Computed values

At the PBEsol ΔSCF on r²SCAN+rVV10 geometries level, a C atom (bonded to 3 H and Al) of intact adsorbed AlMe on (101) face of alpha-cristobalite SiO₂ carrying 4.9 hydroxyls per square nanometre as single silanols (surface coverage 0.61 nm⁻²) (remark: not checked against measurements) shows a core-level C 1s binding-energy shift (relative to C bonded to 3 H and Al in gaseous AlMe) of -1.01 eV.